Within r2SCAN+rVV10, a free-standing (-111) slab of monoclinic (P21/c) HfO2 with 6 cation layers (bare, doped with 1 Ce for Hf per 44 Å² cell, dopants in the second cation layer) (remark: this method missed its lab check) is found to have a segregation energy from the film's middle (negative if favorable) of -0.029 eV per Ce.